DFT results

DFT-LDA predicts that monolayer CuYP₂S₆ in the CuInP₂S₆ structure (in a form with the mobile ion in the middle plane, moved towards the other metal, on the polar form's lattice) (remark: not checked against measurements) has a total-energy difference E_tot − E_tot(polar) of 109.69 meV per 10-atom cell.
ωB97M-V/SMD//B3LYP-D4 gives the third transition state in the aqueous cleavage of the Si-N bond of Si(NH2)F2-NHSiH3 (a cluster model of silicon nitride) by F⁻ with NH4⁺ (3 further explicit waters, etchant at 1 mol/L, its parts already together, associative path; at this point: Si-O forms and H transfer) a Si-N Wiberg bond order (bond to the leaving group) of 0.77, an IAO charge on the central Si atom of 1.93 e, a net atomic charge of the leaving N from IAO population analysis of -1.18 e and a WBI(Si–O, forming) of 0.09.
r2SCAN+rVV10 predicts that the reaction Si-O + CH3OH → Si-OCH3 + H-O of one molecule with one Si-O bond in H-containing amorphous SiOCN (11 at.% H, simulated as Si₄₀O₄₀N₁₈C₁₀H₁₄) (attack at the Si of one SiO2C2 unit, 1.64 Å bond taken as typical, leaving O shared by 2 Si with a bridging angle of 120°) (remark: this method missed its lab check on reaction energies; the glass is a bond-switching model; other bonds change too; the attacked bond doesn't fully break) has an energy of reaction from the separated gas molecule and glass, negative when energetically favored of 1.44 eV.
r2SCAN+rVV10 gives Pt(MeCp)Me3 adsorbed on a free monolayer of WS2 (coverage 0.72 per nm², intact) a net atoms-in-molecules (Bader) charge on the adsorbate of 0.00 e and a ΔE_vac on adsorption of -0.14 eV.